clean (211)-oriented molybdenum surface, recoil ejection of Mo from the surface, outward kick perpendicular to the surface on the Mo atom (12 Mo-Mo surface bonds, 1.05 Å below the top atom), 0.97 nm² supercell at 0 K, one trajectory after 9.333 eV recoil | r2SCAN molecular dynamics | peak magnitude of the restoring force acting on the Mo recoil 3.12 eV/Å | height gained by the molybdenum atom at the force maximum 0.49 Å | angle between the flight direction and the surface normal as the Mo comes clear 5 degrees | E_kin,∥(Mo) on clearing the surface 0.00 eV | slab kinetic energy as the Mo atom clears the surface 0.42 eV | maximum slab-atom displacement d_max as the Mo clears the surface 0.27 Å
a-InGaZnO (In:Ga:Zn = 10:1:1), In atom (bonded to 5 O; 3.73 Å from the defect) at an O vacancy with one H 3.1 Å away (charge -1; as H on metal; the missing O was bonded to 4 In; the metals nearest to the vacant site are In at 1.7 Å, In at 1.9 Å, In at 2.2 Å, In at 3.1 Å and In at 3.7 Å) | LAK on r2SCAN geometries (remark: such values missed their lab check, which had only other elements; a learned potential made the glass; it may ionize in a larger cell; metals trap two of the electrons, and in HSE06 such forms are almost never as stable as charge +1) | ¹¹⁵In quadrupolar coupling constant C_Q -98 MHz
P63mc 4H-SiC with 1.56% substitution of Si by V (7.6×10²⁰ cm⁻³), neutral dopant in a periodic supercell, quasi-cubic site with 4 C neighbors, undoped r2SCAN lattice parameters, Cs site symmetry, without SOC | HSE06 on r2SCAN geometries (remark: not checked against measurements; another form is close in energy, and other methods may prefer it) | energy shift upon doping of the lowest majority-spin level of the split conduction band minimum -0.156 eV | spectral weight of the lowest majority-spin level of the split conduction band minimum 31 % | ΔE on doping (2nd-lowest sublevel of the split CB edge, majority spin) -0.038 eV | share of spectral weight in the second-lowest sublevel of the split CBM, majority spin 29 % | third-lowest conduction band edge sublevel shift on doping (majority spin) 0.065 eV | SW of the third-lowest conduction-band-edge sublevel, majority spin 31 %
cuprite Cu2O, defect pair of a Cl-on-O substitution and a Cl-on-O substitution, ground-state structure at each charge state q | HSE (remark: the supercell may bias an open shell's anisotropy; not checked against measurements) | minimum principal component of the elastic dipole tensor, charge state -1, Fermi level at the valence band maximum (positive for expansion) -6.4 eV | intermediate principal value of the elastic dipole tensor (positive = expansive) for charge state -1, Fermi level at the VBM -1.7 eV | largest principal value of the elastic dipole tensor in charge state -1 with the Fermi level at the VBM (positive for lattice expansion) 2.3 eV
dissociation of adsorbed CH3CH2OH into adsorbed CH2CH2OH and H on Rh(111) at an EtCp precoverage of 1.9 nm⁻², slab cell with a surface area of 1.57 nm² | harmonic transition-state theory on RPBE//rev-vdW-DF2 | common logarithm of the rate constant of the back reaction in s⁻¹ per site, at 300 °C and unit coverages 9.1
Al1 N1, defect pair of a Si-on-Al substitution and a Zr-on-Al substitution, charge +1, spin 1/2, about C1 symmetry, nucleus: Al with 4 N at 1.86 to 1.89 Å, 3.14 Å from the atom with the most spin | HSE | ²⁷Al quadrupolar coupling constant -2.08 MHz | electric field gradient asymmetry parameter 0.51 | integrated spin magnetization in the atom's Voronoi volume 0.011 electrons | spin-up minus spin-down s occupation in the atom's PAW sphere 0.002 electrons | p-orbital spin population in the atom's PAW sphere 0.003 electrons
a bilayer of PtSSe (Se-Pt-S from the bottom) on GaS in AbbA CaB stacking, sites lettered from the bottom, anions in capitals, strained to a common lattice | r2SCAN+rVV10 (remark: not checked against measurements) | valence band edge Ev relative to the upper vacuum level (at fractional position 0.20 along the line from Γ to K) -6.634 eV | projected weight of the highest-energy valence band state on layer 1 from the bottom 10 % | projected weight of the highest-energy valence band state on layer 2 from the bottom 90 % | vacuum-aligned CBM at fractional position 0.77 along Γ→K (top-side vacuum reference) -4.903 eV | layer-resolved CBM weight (layer 1, numbered bottom to top) 1 % | layer-resolved CBM weight (layer 2, numbered bottom to top) 99 %
amorphous SiO2 surface model (OH coverage = 4.1 nm⁻²), loss peak (mostly the O-H stretch of weakly hydrogen-bonded OH bonded to Si) in the infrared difference spectrum (after less before, reacting groups only, field normal to the surface, 20 cm-1 line width) of the step O-H* + O-HfI3* → (O)2HfI2* + HI (earlier: HfI4 binds at O-H and loses I as HI), 1.5 nm² per periodic cell | r2SCAN+rVV10 (remark: such values missed their lab check in r2SCAN+rVV10; one small patch, and a learned potential made the glass; the product may have lower forms) | ω_harm 3652 cm⁻¹
CH3CH(CH2)CH3(ads) → CH3C(CH2)CH3(ads) + H(ads) on Al3Ta(110) (Al termination, Al precoverage 17.2 nm⁻²), slab cell with a surface area of 1.4 nm² | r2SCAN+rVV10//rev-vdW-DF2 (remark: the same calculation in rev-vdW-DF2 missed its lab check on clean surfaces' barriers; it binds differently on the clean surface) | transition-state energy relative to that on the clean surface, both referenced to the gas phase 0.32 eV
clean diamond(100)-(2×1) surface with symmetric dimers, Cl atom (in BCl2; bonded to B; one of 2 alike) of reacted BCl3 (split into BCl2 (on C) and Cl (on C)), adsorbate coverage of 0.99 per nm² | PBEsol ΔSCF on r2SCAN+rVV10 geometries (remark: not checked against measurements; other products may be lower) | chemical shift ΔEb of the chlorine 2p3/2 binding energy relative to chlorine bonded to boron in BCl3 vapour -1.33 eV
Ga1 N1, defect pair of a Be-on-Ga substitution and a Ga vacancy, charge -2, spin 1, about C1 symmetry, nucleus: Ga with 4 N at 1.93 to 1.97 Å, 1.93 Å from the atom with the most spin | PBEsol on HSE06 geometries (remark: the isotropic part lacks core polarization) | ⁶⁹Ga isotropic hyperfine coupling -51.9 MHz | anisotropic part (A∥ − a_iso)/2 of the ⁶⁹Ga hyperfine interaction 2.07 MHz
interstitial H in non-crystalline In-Si oxide of metal ratio In:Si = 14:1, H attached to In (1.91 Å) and a second In (1.96 Å), 2.57 Å from the closest O, charge state q = -1 | r²SCAN (remark: a learned potential made the glass; this method's wavenumbers just missed their lab check) | frequency of the highest harmonic H mode 1446 cm⁻¹ | net charge on H by Bader partitioning -0.45 e
oxygen vacancy in amorphous In–Ga–Zn–O (In:Ga:Zn = 2:1:1), 171-atom model no. 7 | HSE06 (relaxed in HSE06) + transition-state theory with r2SCAN prefactors (remark: a learned potential made the glass; not checked against measurements; corrected for the glass's own relaxation) | Arrhenius pre-exponential of the diffusivity as log10(D0 in cm²/s), q = +2, T = 100–400 °C -1.3
Ga1 P1, Ta-on-Ga substitution, N↑ − N↓ equivalent to 2 μB at q = 0 and 1 μB at q = -1 | r2SCAN + one-dimensional multiphonon theory with HSE06 coupling (remark: the spin is unsure; such values missed their lab check badly, and real capture can be far faster) | electron capture cross-section σn at 300 K via direct multiphonon emission, defect charge q = 0 before capture 1.4e-15 cm²
OSG network (SiCOH) of composition Si30C10O55H30 with a third as many CH3 groups as silicon atoms, reaction Si-CH3 + HBr → Si-Br + CH4 of one molecule with one Si-CH3 bond, site selected as typical, Si–C distance 1.83 Å, first shell of 3 O and 1 C for the attacked Si, 3 H and 1 Si for the leaving C, Si–C–neighbor angles 109°, 111°, 112° | PBE0-D3(BJ) on r2SCAN+rVV10 geometries (remark: the glass is a bond-switching model) | calculated Γ-point band gap of the cell before the molecule is introduced 7.95 eV | calculated cell bandgap at the Γ point with the molecule adjacent, prior to reaction 7.39 eV | calculated Γ-point band gap of the cell at the transition state 5.68 eV | calculated Eg(Γ) of the product cell 7.68 eV
a-In-Ga-O (cation ratio In:Ga = 1:5), Ga atom (bonded to 4 O at 1.81 to 1.90 Å), pristine structure from quench run 5 | r2SCAN with semicore states (remark: such values missed their lab check; a learned potential made the glass) | C_Q (e²qQ/h) of ⁷¹Ga -10.5 MHz